Calculated properties

An unsupported (0001) film with a thickness of 1.11 nm, made of MoP (molybdenum phosphide) in P-6m2, #187 (7-atomic-layer slab, Mo termination on both surfaces, ordered H overlayer adsorbed on the upper one at a coverage of 5.5 atoms/nm²) was studied in PBEsol on rescaled r²SCAN geometries (remark: this method missed its lab check on elements' work functions), where its work function Φ averaged over both faces equals 4.22 eV. Within RPBE//r²SCAN+rVV10, Ir(100) at zero adsorbate coverage (cell area 1.18 nm²) is found to have an electron work function of 5.40 eV. the ruthenium (10-15) surface with adsorbed CH (A = 1.35 nm²) was studied in rev-vdW-DF2, where its Φ(θ = 0.7 nm⁻²) equals 4.82 eV, its average Bader charge per adsorbate at a coverage of 0.7 nm⁻² equals -0.59 e, its Φ(θ = 3.0 nm⁻²) equals 4.61 eV, its average Bader charge per adsorbate at a coverage of 3.0 nm⁻² equals -0.59 e, its Φ(θ = 5.9 nm⁻²) equals 4.43 eV and its average Bader charge per adsorbate at a coverage of 5.9 nm⁻² equals -0.57 e. F-covered C54-TiSi$_2$(111) surface with Si termination (atomic F adlayer) (A = 1.36 nm²) was studied in rev-vdW-DF2 (remark: the surface itself rearranges; at best metastable in rev-vdW-DF2; may be far too high, as forms that rebuild the surface were set aside), where its Φ(θ = 19.8 nm⁻²) equals 6.40 eV and its average Bader charge per adsorbate at a coverage of 19.8 nm⁻² equals -0.84 e. Zn single atom on a free-standing 1H-TaS$_2$ monolayer with a single O-for-S substitution in the top S layer (at the site where it settles coming from above, 48 atoms per repeat unit of the sheet) was studied in rev-vdW-DF2, where its vacuum level on the atom's side minus Fermi level equals 5.61 eV. Within r²SCAN+rVV10, a full inhibitor layer of benzoic acid (bound by PhCOOH → C7H5O2* + ½ H2) on bare (110) face of molybdenum (surface cell area 1.54 nm², 2.0 molecules nm⁻²) is found to have a workfunction of 3.89 eV. Within PBEsol on rescaled r²SCAN geometries, an unsupported (100) film with a thickness of 1.24 nm, made of CoSi$_2$ (cobalt disilicide) in Fm-3m, #225 (9-atomic-layer slab, Si termination on both surfaces, ordered F overlayer adsorbed on the upper one at a coverage of 7.1 atoms/nm²) (remark: this method missed its lab check on elements' work functions) is found to have a work function Φ averaged over both faces of 5.35 eV. Within rev-vdW-DF2, the copper (111) surface with adsorbed CH$_3$ (A = 0.9 nm²) is found to have a Φ(θ = 5.5 nm⁻²) of 4.05 eV, an average Bader charge per adsorbate at a coverage of 5.5 nm⁻² of -0.32 e, a Φ(θ = 6.7 nm⁻²) of 4.08 eV, an average Bader charge per adsorbate at a coverage of 6.7 nm⁻² of -0.32 e, a Φ(θ = 7.8 nm⁻²) of 4.29 eV and an average Bader charge per adsorbate at a coverage of 7.8 nm⁻² of -0.30 e.